Formula, Symmetry, System, Method, Computed band gap [eV]
Pt5Al(110) slab, C2/m, film thickness 10.9 Å, LDA, 0.00
Nb2RhS6, C2/m, -, HSE06+D3(BJ), 0.00
LiCrSe2, R-3m, "(11-20) surface, 11.0 Å film", HSE06, 0.77
NaInAs, P-1, -, HSE06, 0.67
MgLaPd2Ge2(10-10) slab, P-3m1, film thickness 3.7 Å, r2SCAN+SOC, 0.00
SnPbSeTe, I-4m2, -, r²SCAN, 0.00
ZrTiSn, P4/nmm, -, HSE06, 0.00
SrFeN2(110) slab, P21/c, film thickness 8.8 Å, HSE06, 0.00